compound; space group; case; theory; remark; result
two-atom system of uncharged Li and Ba in free space; -; lowest state identified, spin-unrestricted SCF; scalar-relativistic r2SCAN; -; "⟨S²⟩ value at R = 0.1 Å 3.80; ⟨S²⟩ value at R = 0.125 Å 3.75; ⟨S²⟩ value at R = 0.15 Å 3.75; ⟨S²⟩ value at R = 0.2 Å 3.75; ⟨S²⟩ value at R = 0.25 Å 3.75; ⟨S²⟩ value at R = 0.3 Å 3.75"
HF on F/Ir(211) at an F precoverage of 12.8 atoms/nm²; -; simulation cell of 1.09 nm² in the surface plane; RPBE//rev-vdW-DF2; "the same calculation in rev-vdW-DF2 missed its lab check on clean surfaces; the layer rearranges into a higher form than its reference, and a lower one may exist; an adsorbed state may be short-lived"; adsorption energy E_ads (negative = bound) 0.33 eV
C15 LaRh2; -; r2SCAN-optimized geometry; LAK + Boltzmann transport with a constant mean free path; not checked against measurements; "[ρ(B) − ρ(0)]/ρ(0) (orbital, B ⊥ J, mean of three axes, Bλ = 100 T nm) 1.9 %; [ρ(B) − ρ(0)]/ρ(0) (orbital, B ⊥ J, mean of three axes, Bλ = 1000 T nm) 52 %; ordinary (orbital) longitudinal magnetoresistance averaged over three axes at a field–mean-free-path product of 100 T nm 0.60 %; ordinary (orbital) longitudinal magnetoresistance averaged over three axes at a field–mean-free-path product of 1000 T nm 10 %"
Ru(chd) adsorbed on Ru/Si-terminated CsCl-type RuSi(110); -; chd: 1,3-cyclohexadiene; RPBE//rev-vdW-DF2; the same calculation in rev-vdW-DF2 missed its lab check; energy of formation from Ru(s), CH4(g) and H2(g) 7.37 eV
low-density a-InGaZnO4 (ρ = 4.75 g/cm³); -; "Zn atom (with a share of the trapped electrons; neighbours O at 1.92, 1.95 and 1.99 Å; nearest metal In at 2.68 Å; 1.59 Å from the defect) at an O vacancy (charge 0; the missing O was bonded to 1 In and 3 Zn; nearest metals Zn at 1.6 Å, In at 1.6 Å, Zn at 2.3 Å, Zn at 3.0 Å and Zn at 3.1 Å)"; HSE06 on r2SCAN geometries; "such values missed their lab check; a learned potential made the glass; includes a lasting rearrangement of the glass"; "⁶⁷Zn quadrupole coupling C_Q (eQV_zz/h) -13.3 MHz; electric-field-gradient (EFG) asymmetry η 0.78"
bare Cu(111); -; "bis(ethylcyclopentadienyl)ruthenium adsorbed on a full inhibitor layer of 1-hexyne (bound by BuCCH → C6H9* + ½ H2; 6.1 per nm²), 1.48 nm² cell"; r2SCAN+rVV10; not checked against measurements; adsorption energy for molecular (undissociated) adsorption, negative if favorable -0.41 eV
Co substituting for Ni at the Σ5 (310)[001] symmetric tilt grain boundary in CsCl-type NiAl; -; one solute atom per 0.78 nm²; RPBE; not checked against measurements; ΔW_sep per solute atom (Rice-Wang), solute at the most stable site of either fracture surface, negative for embrittlement 0.05 eV
V_O near the a-ZrO2/a-Al2O3 interface; -; 1.7 Å from interface 2 in a-ZrO2, coordinated by 1 Al and 2 Zr, E_F at the a-ZrO2 VBM, chemical potential referenced to O2 molecules; r²SCAN; "one site in one model; not checked against measurements"; E^f (q = 0) 6.95 eV
Nb(110) with 0.8×10¹⁴ cm⁻² F adsorbed on the terrace; -; etch step *NbF + *F → NbF2(g) (the Nb is an adatom, and takes F from the terrace), lateral cell area of 1.23 nm²; r2SCAN+rVV10; not checked against measurements; E_rxn to the adsorbed product state -0.33 eV
amorphous InZnO_x (In/Zn = 1/3); -; "O atom (bonded to 4 Zn; 3.68 Å from the defect) at an O vacancy holding two H (charge +2; as one H on metal and a hydroxyl; the missing O was bonded to 2 In and 2 Zn; nearest metals Zn at 1.8 Å, Zn at 2.3 Å, In at 2.5 Å, In at 2.6 Å and Zn at 2.8 Å)"; r²SCAN; "not checked against measurements; a learned potential made the glass; without the cell's charged background, about 0.2 eV higher per unit of positive charge; with the core hole its sign may differ"; "initial-state O 1s core-level binding energy shift relative to the O average in the defect-free film 0.23 eV; initial-state O 1s core-level shift (CLS) from the same atom's binding energy in the pristine structure 0.06 eV"
Au; Fm-3m; free-standing 1.86 nm thick (100) film, 9 atomic layers; RPBE on rescaled r2SCAN geometries; -; g(E_F), electronic density of states per atom at the Fermi level 0.299 states/(eV atom)
CH3NCH2/γ-TiAl(110) (Al-terminated); -; -; optB88-vdW//rev-vdW-DF2; the same calculation in rev-vdW-DF2 missed its lab check; "adsorption energy E_ads (negative = bound) -1.52 eV; ΔE_form with CH4, NH3 and H2 gases as the energy reference 1.53 eV"
aqueous-phase HCl attack that cleaves the Hf–O bond of the Hf-silicate model cluster HfF3-OSi(OH)3; -; reactants plus 3 explicit H2O, preformed etchant complex conc. 1 M, incoming group attaches to the metal first; B3LYP-D4/C-PCM; "this method missed its lab check; the metal has fewer neighbors than in many solids, so may react far more easily than its film; the metal may hold too few waters; ωB97M-V's barriers on metals are below measured ones; forms with a further bridge, which can be much lower, were left out"; ΔG at 25 °C from the lower to the upper of the two points defining the ωB97M-V barrier 46.3 kJ/mol
HfCp(NMe2)3 adsorbed on hydroxylated anatase TiO2(001), with 4.7 terminal OH per nm²; -; molecular adsorbate, areal density 0.78 nm⁻²; RPBE-D3//r2SCAN+rVV10; "not checked against measurements; the real surface's reconstruction is left out; at best metastable, as a reacted form is lower in r2SCAN+rVV10"; adsorption energy (negative if bound) -0.84 eV
gas-phase oxidative addition of SiH4 to MoI4 to form MoH(SiH3)I4; -; -; PBE0-D3(BJ)//ωB97X-D3(BJ); "the same calculation in ωB97M-V missed its lab check on activation energies; part of the path wasn't followed, so the barrier may be higher"; enthalpy barrier at 298 K for the singlet channel relative to the free reactants 139.0 kJ/mol
the reaction Ru(CH3C(O)CHC(CH2)O)* → Ru* + CH3C(O)CHC(CH2)O* on Ru(10-15); -; -; rev-vdW-DF2; "this method missed its lab check; no saddle, and the path may rise further"; proposed-path barrier height above the adsorbed initial state 1.05 eV
β-Si3N4(0001) termination carrying 6.0 NH2 + 6.0 NH per nm²; -; "surface N atom (bonded to H and Si, and to Hf of the adsorbate; level with the adsorbate-free surface's top heavy atom) beside the adsorbed product of the step N-H* + N-HfCl3* → (N)2HfCl2* + HCl (earlier: HfCl4 binds at N-H and loses Cl as HCl), adsorbate coverage of 0.67 per nm²"; r2SCAN ΔSCF on r2SCAN+rVV10 geometries; "its lab check passed, but had no case like this; the product may have lower forms"; "N 1s binding energy (referenced to the vacuum level of the adsorbate-free surface, calibrated to one measured line) 400.80 eV; N 1s binding energy shift relative to the substrate peak 0.38 eV; initial-state contribution to the substrate-referenced nitrogen 1s binding-energy shift 0.24 eV; N 1s core-level shift from the substrate line (final-state part only) 0.14 eV"
rocksalt-structured Al0.75Sc0.25N with substitutional B at a cation fraction of 12.5%; -; fully relaxed, single Al30Sc12B6N48 SQS; r2SCAN+rVV10; this method missed its lab check; energy relative to the wurtzite phase 159.3 meV per formula unit
gas-phase dissociative ionization e⁻ + HNEt2 → NHEt + C2H5⁺ + 2 e⁻; -; parent molecule: diethylamine; CCSD(T)//ωB97X-D3(BJ); -; thermodynamic energy threshold E_thr at 0 K 11.55 eV
AsGa; -; arsenic-site vacancy (V_{As}), lowest-energy configuration for each charge state; DD-r2SCAN; -; "(3+/+) transition level above the valence band 0.02 eV; pressure derivative of the (+3/+1) level position above the valence-band maximum -100 meV/GPa; rate of change with pressure of E_C − E_T for the (+3/+1) level 214 meV/GPa"
In-Ga-Zn oxide (amorphous, 2:1:3 metal atomic ratio); -; "O atom (bonded to 2 In, 1 Ga and 1 Zn; 2.62 Å from the defect) at interstitial H (charge +1; as a hydroxyl; nearest metals Ga at 2.4 Å, In at 2.6 Å, In at 2.7 Å, In at 2.8 Å and In at 3.1 Å)"; r²SCAN; "such values missed their lab check; a learned potential made the glass"; "oxygen-17 quadrupolar coupling C_Q -2.82 MHz; electric-field-gradient (EFG) asymmetry η 0.35"
MoSi2; I4/mmm; C11b structure, in shear on (001) along [100], other stresses relaxed; r²SCAN; -; "ε_⊥ (normal to the slip plane) at shear strain γ = 21% 2.0 %; ε_⊥ (normal to the slip plane) at shear strain γ = 23.2% 2.7 %; ε_⊥ (normal to the slip plane) at shear strain γ = 23.9% 3.0 %; ε_⊥ (normal to the slip plane) at shear strain γ = 24.5% 3.4 %; ε_⊥ (normal to the slip plane) at shear strain γ = 25.4% 3.8 %; ε_⊥ (normal to the slip plane) at shear strain γ = 26.2% 4.6 %"
N replacing one Se atom in isolated 1L puckered GeSe; -; -; r2SCAN+rVV10; "a lower bound, as the guest's own compounds aren't counted; not checked against measurements"; "ΔE_f, neutral charge state, Ge-rich, N supplied by N2 gas 1.59 eV; ΔE_f, neutral charge state, Se-rich, N supplied by N2 gas 1.76 eV"
Σ79 (10 7 3)[-111] symmetric tilt grain boundary in bcc Mo; -; -; PBEsol + Landauer transport; the same calculation in r2SCAN missed its lab check; "specific resistance 0.752 fΩ m²; mean electron reflection probability 48.0 %; ballistic Landauer conductance per unit area 0.6392 ×10¹⁵ S/m²"
boron interstitial in the subsurface region of RuAl(100) (Al-terminated); -; 1.4 B nm⁻², minimum-energy subsurface site no deeper than 2.15 Å; rev-vdW-DF2; metastable, as a structure with a displaced host atom lies lower; "maximum host-atom displacement Δr_max 0.96 Å; host-lattice strain energy 1.66 eV"
non-crystalline Al2O3 carrying 7.2 OH per nm² of surface; -; "F atom (in F5Mo; bonded to Mo; accepting 2 H bonds from O) of reacted MoF6 (split into F5MoO (with O from the slab, with no bond to the surface) and F (on Al)), adsorbate coverage of 0.90 per nm²"; r2SCAN ΔSCF on r2SCAN+rVV10 geometries; "not checked against measurements; one small patch, and a learned potential made the glass; the surface is metastable, as it has a lower form; includes a rearrangement of the slab; other products may be lower"; "F 1s XPS chemical shift referenced to the F atom bonded to Mo in the free MoF6 molecule -3.41 eV; initial-state contribution to the F 1s core-level shift relative to F bonded to Mo in gas-phase MoF6 -3.01 eV; screening contribution to the F 1s binding energy shift with respect to F bound to Mo in gaseous MoF6 -0.40 eV"
SiMe3Cl adsorbed on amorphous HfO2 with 6.7 OH per nm²; -; molecular adsorbate, areal density 0.84 nm⁻²; ωB97M-V//r2SCAN+rVV10; "not checked against measurements; one small patch, and a learned potential made the glass"; adsorption energy (negative if bound) -0.94 eV
CH2CHCH2 adsorbed on Ni-terminated δ-Ni2Si(100) (axes b < a < c); -; -; RPBE//rev-vdW-DF2; the same calculation in rev-vdW-DF2 missed its lab check; formation energy relative to CH4(g) and H2(g) 2.94 eV
gas-phase protolysis Pt(MeCp)(CH3)3 + HCOOH → Pt(HCOO)(CH3)3 + MeCpH; -; MeCpH: 1-methylcyclopentadiene; PW6B95-D3(BJ)//ωB97X-D3(BJ); the same calculation in ωB97M-V missed its lab check on activation energies; enthalpy barrier at 298 K with respect to the free reactants on the singlet potential energy surface 74.7 kJ/mol
cubic TeZn; No. 216; 1/2[1-10](111) slip, glide-set plane; PBEsol on r2SCAN geometries; not checked against measurements; unstable stacking fault energy γ_usf with relaxation only normal to the slip plane 2058 mJ/m²
Ga vacancy near the interface of Al2O3 on GaN(0001); -; 0.8 Å into the GaN from interface 1 (Ga-face (0001) GaN against Al2O3), site bonded to 3 N + 1 O; TASK; "one site in one model; a metastable level in HSE06; the defect moves or rebonds away from this site; includes a wider rearrangement of the stack; not converged with the cell's size; a broken-symmetry spin state; the same calculation in HSE06 missed its lab check"; +1/0 CTL relative to the GaN VBM 1.49 eV
Mo(110) (bare) versus β-phase Si3N4(0001) terminated by OH at 6.0 per nm² and NH at 6.0 per nm²; -; "initial uptake of MoCl5 after the inhibitor 3-hexyne (100 Pa; a layer with a one-molecule gap in each cell wherever it stays), 10 Pa precursor partial pressure"; transition-state theory on r2SCAN+rVV10 (no better than guessing on published processes); "this method missed its lab check on sticking probabilities; first steps on ideal surfaces, not a film's selectivity; the slab has a lower form; this approach missed its lab check on selectivity; uptake on Mo(110) may be too high; uptake on hydroxylated Si3N4 may be too high"; "log10(rate on Mo(110) / rate on hydroxylated Si3N4) at 400 °C 4.8; log10(rate on Mo(110) / rate on hydroxylated Si3N4) at 550 °C 4.7"